DFT results

FeNi2Zn(111) surface (Fm-3m); DFT-r2SCAN; surface energy 2.15 J/m2
orthorhombic silicon monophosphide; r2SCAN+rVV10; magnetic moment 0.00 μB/atom
CoPd5Ge3 (Amm2), double counting: fixed, bands: r2scan, kelvin: 600; r2SCAN+DMFT at 600 K with a fixed double counting; magnetic ions' share of the states at the poorer edge of the gap by DMFT, taken as 0 if there is no gap or a wide band sets it 0.00 %
LiNi2O(PO4) (Cc); r2SCAN+U; bulk modulus 144 GPa